First-principles data

Experimentally, As2O3 (phase not stated) has a density of 3860 kg/m³ (293 K) and a cohesive energy of 4.16 eV per atom (heats of formation). Within r²SCAN+rVV10, As2O3 (space group Fdd2) is found to have a density ρ of 4.13 g cm⁻³ and an energy of cohesion of 4.21 eV/atom.